| crystal | symmetry | system | method | remark | result |
|---|---|---|---|---|---|
| KTlO | C2/m | (010)-oriented surface, t_film = 3.6 Å | HSE06 | - | CBM depth below vacuum 2.12 eV |
| SrPtZn | P-62m | - | PET-OMat-S (machine-learned potential) | - | E_form -0.66 eV atom⁻¹ |
| Pb2Cd2S3Te | Pm | point defect Te_S^0 (site 2 of 3), 32-atom supercell, elemental reference states | HSE06 | doubtful: it includes the strain energy of another functional's geometry | energy of formation 0.50 eV |
| Ta4FePt | P4/mcc | (101)-oriented surface, t_film = 7.9 Å | PBEsol | - | calculated bandgap 0.00 eV |